Computed values

orthorhombic Cs₂O in Pnma, #62
functional: r2SCAN+rVV10
net magnetic moment: 0.00 μB per atom

triclinic MoSCl in P1̄, #2
functional: rev-vdW-DF2
net magnetic moment: 0.00 μB per atom

orthorhombic MnO₂H in Pna2₁, #33
functional: r2SCAN+rVV10
net magnetic moment: 1.00 μB per atom

RaCu4SnSe4 in Amm2
functional: hybrid DFT (HSE06)
net magnetic moment: 0.00 μB per atom

LiNbO3-type ZnTiO3 in R3c
functional: DFT-PBE
net magnetic moment: 0.00 μB per atom

rhombohedral In₂MgSe₄ in R3̄m, #166
functional: hybrid DFT (HSE06)
net magnetic moment: 0.00 μB per atom

hexagonal BiAgCs₂ in P6₃/mmc, #194
functional: HSEsol
net magnetic moment: 0.00 μB per atom

orthorhombic MoNa₃O₄ in Pmn2₁, #31
functional: r2SCAN+U
remark: the magnetic order is undecided
net magnetic moment: 0.12 μB per atom